Calculated properties

Crystal	Space group	Case	Theory	Surface energy per unit area [J m⁻²]
TiV2Ru2	I4/mmm	(103) face	r2SCAN meta-GGA	2.83
Nb4CoGa	P4/mcc	(211) face, spin-paired calculation	r2SCAN meta-GGA	2.40